First-principles data

[r2SCAN] In4Sn3O12 (space group P-1): bulk modulus = 181 GPa
[HSE06] orthorhombic KCdCl3 (potassium trichlorocadmate) (space group Pnma, orthorhombic): calculated band gap = 5.07 eV
[r2SCAN+rVV10] Ca3Mg2As3 (space group P63/mcm) (remark: the magnetic order is undecided): net magnetization = 0.11 μ_B/atom
[r2SCAN] rhombohedral V2InLi3O8 (space group R3, rhombohedral): mass density = 3.25 g/cm^3, cohesive energy = 5.19 eV/atom
[the study of a defect (r2SCAN+rVV10, against HSE06's band edges)] orthorhombic CdMgS2 (space group Pna2_1, orthorhombic), P-on-S substitution (PS): defect formation energy E_f (EF at midgap, most favorable chemical potentials) = 1.68 eV
[r2SCAN] hexagonal Ir2BaO6 (space group P6_3/mcm, hexagonal): shear modulus = 32 GPa, elastic modulus = 87 GPa
[r2SCAN+rVV10] orthorhombic RuGaCoCsO6 (space group C222_1, orthorhombic): bulk modulus = 65 GPa
[HSE06] monoclinic AgAlAsO4F (space group C2/c, monoclinic): calculated minimum direct band gap = 3.61 eV, calculated band gap with SOC = 3.55 eV
[HSEsol] alpha-Al2S3 (space group P61): calculated minimum direct band gap = 3.94 eV, mass density = 2.35 g/cm^3, decomposition energy ΔEd (compound minus competing phases) = 42 meV/atom; vs experiment: band gap 4.1 eV (α, 300 K), density 2.32 g/cm³ (single crystal)
[r2SCAN] tetragonal TiSi2 (titanium disilicide) (space group I4_1/amd, tetragonal), (114) surface: specific surface energy = 1.69 J/m^2
[r2SCAN] orthorhombic Ba3Zn2B3O9F (010) (space group Pnma, orthorhombic): specific surface energy = 0.74 J/m^2
[r2SCAN] trigonal Th2PtN2 (space group P-3m1, trigonal): ΔEf = -1.65 eV/atom
[r2SCAN] orthorhombic AlHf2C (space group Cmcm, orthorhombic): decomposition energy ΔEd (compound minus competing phases) = 37 meV/atom, N(EF) = 0.28 per eV per atom
[r2SCAN] trigonal Hf5ScHg3N5 (space group P3m1, trigonal): volume = 14.8 Å³ per atom
[an optimally tuned hybrid (PBE-based, with a spin-orbit correction)] rhombohedral CaBaTe2 (space group R-3m, rhombohedral): calculated smallest vertical gap minus fundamental gap at the optimally tuned hybrid level = 0.90 eV
[r2SCAN+rVV10] monoclinic TaTiO4 (space group P2/m, monoclinic): volume = 12.5 Å³ per atom
[r2SCAN] Ti2RuSn (space group F-43m): ΔEf = -0.46 eV/atom
[r2SCAN] rhombohedral Sn2TiZrO6 (space group R3, rhombohedral): ion-clamped dielectric constant (r²SCAN) = 4.81
[r2SCAN] Ba3W2O9 (space group R-3c): bulk modulus = 77 GPa
[r2SCAN] tetragonal KB5C (space group P4mm, tetragonal): ΔEf = -0.20 eV/atom
[r2SCAN, against HSE06's band edges] cubic CoSbS (cobalt sulfoantimonide) (space group P2_13, cubic), Fe-on-Co substitution (FeCo): depth of the donor charge transition level from the CBM = 0.81 eV, depth of the defect's deepest level from the nearer band edge = 0.60 eV, acceptor ionisation energy (EA − EV) = 0.94 eV, classical carrier capture barrier ΔEb = 0.88 eV, acceptor-related emission peak energy = 0.68 eV
[r2SCAN] Ho6AsP4 (space group Cmcm): shear modulus = 50 GPa, elastic modulus = 124 GPa
[HSEsol] tetragonal SnBe7Cu16GeSi7Te32 (space group P-42m, tetragonal): net magnetization = 0.00 μ_B/atom
[r2SCAN+rVV10] tetragonal Ga5V2 (100) (space group P4/mbm, tetragonal): specific surface energy = 1.71 J/m^2
[HSE06, as a correction to r2SCAN+rVV10] Ac2GaN3 (space group C2/c), (010) surface (remark: about 1.3 eV more on a face of like energy): ionization energy of the lowest-energy surface (HSE06) = 2.48 eV, electron affinity χ calculated with HSE06 = -0.20 eV
[r2SCAN] trigonal Rh3Ge2 (0001) (space group P-3m1, trigonal): r2SCAN molecular adsorption energy of CH4 = -0.11 eV
[r2SCAN] cubic B2O3 (boric oxide) (space group I-43d, cubic): ΔEf = -2.49 eV/atom; vs experiment: B2O3 (phase not stated): formation enthalpy -1272.8 kJ/mol (298 K, crystalline)
[r2SCAN] YbNiP (space group P63/mmc): volume = 16.7 Å³ per atom
[r2SCAN+rVV10] La3ScSb5 (space group P63/mcm): ΔEf = -1.27 eV/atom
[PBEsol] monoclinic Lu8O11 (space group Cc, monoclinic): mass density = 9.51 g/cm^3, decomposition energy ΔEd (compound minus competing phases) = 28 meV/atom
[r2SCAN] hexagonal W6Ga2KN9 (space group P-6, hexagonal): volume = 12.2 Å³ per atom
[HSE06] rhombohedral IrInS3 (space group R3m, rhombohedral): calculated band gap = 1.71 eV